HfMn2Pt9 (space group #164) / PBEsol+DMFT / max. long-lived d moment (PM state): 3.998 Bohr magnetons / max. d-shell μ_inst: 4.095 Bohr magnetons
GaGe2SbSe5 (space group #156) / LDA / near-Fermi-level density of states (DOS, window half-width ≈ 0.2 eV): 0.288 states/eV per atom
ScGaN2 (space group #8) / PET-MAD-S 1.6 (machine-learned potential) / volume per atom: 12 A^3/atom
Ti2GeAsTe2 (space group P-4m2) / HSE06+D3(BJ) / incompressibility: 64 GPa
Zn4AsPN6 (space group #8), -1% biaxial strain in the (010) plane / r²SCAN / maximum distance from P to its first-shell neighbors: 1.707 Å / εzz (z normal to the (010) plane): 0.727 %
L12 TiPd3, +2% biaxial strain in the (001) plane, other dimensions held / revTPSS / near-Fermi-level density of states (DOS, window half-width ≈ 0.2 eV): 0.591 states/eV per atom / ⟨vF⟩: 2.024 10⁵ m/s / E_strained − E_unstrained: 14.27 meV/atom / mean in-plane normal stress in the tension-positive convention: 8.354 GPa
VW (space group #227) / HISS+SOC / theoretical band gap: 0.0 eV
kesterite-type CZTS, -3% uniaxial strain along [001] / HSE / theoretical band gap: 1.3 eV
Rb2NaRhI6 (space group #164) / PBEsol+DMFT / max. long-lived d moment (PM state): 0.022 Bohr magnetons / max. d-shell μ_inst: 1.122 Bohr magnetons
In3GaAs4 (space group P3m1) / LDA / volume per atom: 26 A^3/atom
Au3Cu5 (space group Cmmm), +2.4% biaxial strain in the (001) plane, other dimensions held / MACE-MPA-0 (machine-learned potential) (remark: without LO-TO splitting) / top zone-centre optical mode: 169 cm⁻¹
Cd8S6SeTe (space group #160), +2% uniaxial strain along [0001] / GGA-PBEsol / frequency of the lowest Γ-point optical mode (negative values denote imaginary frequencies): 17.30 cm⁻¹